[revPBE] BiNb2PS4 (P-3m1) (remark: doubtful: it includes the strain energy of another functional's geometry): formation energy per atom = -0.6 eV/atom
[HSE06@PBE] sodium gold sulfide (NaAu₃S₂) (No. 12): computed electronic band gap = 1.8 eV